Computed values

Compound  Symmetry  Case  Method  Result
Zr3TeS2  R32  -  r2SCAN  formation energy -1.47 eV per atom
fcc Ni  -  Pd$_{Ni}$ center, 1/27 substitution  PBE  density of states within about 0.4 eV of the Fermi level 1.471 states/eV per atom; spin polarisation near the Fermi level -67.60 %; net spin moment of the cell 17.15 μB; largest spin moment on one atom 0.663 μB